{"compound": "HfSi", "space_group": "Pnma", "system": "(201)-oriented surface, outer planes as cut: HfSi/Hf/Hf/HfSi at depths of 0.0/0.6/0.7/1.3 Å, axes: 6.9 × 3.8 × 5.2 Å", "method": "r2SCAN+rVV10//rev-vdW-DF2", "remark": "not checked against measurements", "E_vac − EF [eV]": 4.14}
{"compound": "amorphous In-Ga-Zn-O (In:Ga:Zn = 1:3:6)", "system": "Zn atom (with a share of the trapped electrons; neighbours O at 2.02, 2.05 and 2.07 Å; nearest metal Zn at 2.51 Å; 5.13 Å from the defect) at interstitial H (charge -1; as a hydroxyl; nearest metals Zn at 2.5 Å, Zn at 2.6 Å, Zn at 2.7 Å, Ga at 2.8 Å and Ga at 2.8 Å)", "method": "r²SCAN", "remark": "not checked against measurements; a learned potential made the glass; metals trap two of the electrons, and in HSE06 such forms are almost never as stable as charge +1; without the cell's charged background, about 0.2 eV higher per unit of positive charge; with the core hole its sign may differ", "initial-state zinc 1s core-electron binding energy minus its mean value in the film without defects [eV]": 0.87, "ΔEB(Zn 1s, initial state) with respect to the same site in the defect-free cell [eV]": 0.99}
{"compound": "the reaction AlH(CH3)2F* → AlH(CH3)F* + CH3* on Al-terminated Al3Ti(110)", "method": "RPBE//rev-vdW-DF2", "activation energy from the adsorbed reactant [eV]": 0.58}
{"compound": "F-43m GaAs containing 3.4×10²⁰ cm⁻³ of Si_As defects (1.56% of As sites)", "system": "periodic array of neutral dopants, at the undoped r2SCAN lattice, site symmetry -43m", "method": "r²SCAN", "remark": "not checked against measurements", "average Si nearest-neighbor distance [Å]": 2.378, "displacement of the Si atom from its ideal lattice site [Å]": 0.00, "average nearest-neighbor distance of the replaced atom in the undoped crystal [Å]": 2.454}